- [CeF2(H2O)6]⁺ cation in water, dodecahedral, doublet: B3LYP-D4/C-PCM with 12 explicit outer waters mean distance from cerium to the coordinated fluorine atoms 2.324 Å, average Ce–OH₂ bond length 2.622 Å, no. of H-bonds donated to outer H₂O 10, number of H-bonds accepted from outer-shell waters 5